Calculated properties

## Sr16Ge15NbO48 (space group Fm-3m), (100)-oriented surface
r²SCAN results
specific surface energy: 1.2 J m⁻²